Simulation summary

formula; system; theory; remark; energy of mixing from MoPBr and WPBr as such sheets [meV/atom]
WMoP2Br2; two-dimensional structure; HSE06 hybrid DFT; doubtful: it includes the strain energy of another functional's geometry; -3.312